Calculated properties

We ran PBEsol on rescaled r²SCAN geometries on the complex of an interstitial O atom and a substitutional S_Cu defect in copper (Cu) (space group Fm-3m) (108-site supercell, 3.85 Å apart, sharing 1 host neighbour, O beside 6 Cu) (remark: not checked against measurements) and found that its binding energy of the complex (positive if association is favoured) is -0.006 eV.